Formula & Space group & Case & Method & Remark & Result \\
\hline
dititanium nitride & P42/mnm & Ga diffusing by the vacancy mechanism, Ti-site substitutional–vacancy pair, vacancy also on the Ti site & RPBE on r2SCAN geometries & not checked against measurements; the host rearranges differently round the pair and the lone vacancy & binding energy of the solute–vacancy pair (positive values mean binding) 0.43 eV \\
reaction Rh(hfac)(a) + H(a) → Rh(a) + Hhfac(a) on Rh(100) & - & Hhfac: hexafluoroacetylacetone (enol), hfac: hexafluoroacetylacetonate & harmonic transition-state theory on r2SCAN+rVV10//rev-vdW-DF2 & the same calculation in rev-vdW-DF2 missed its lab check on barriers; a bond is so stretched that an adsorbate may be little more than its pieces & log10 of the site-normalized forward rate constant in s⁻¹ at unit coverages, 200 °C -0.1; log10 of the site-normalized forward rate constant in s⁻¹ at unit coverages, 300 °C 2.3; log10 of the site-normalized forward rate constant in s⁻¹ at unit coverages, 400 °C 3.9 \\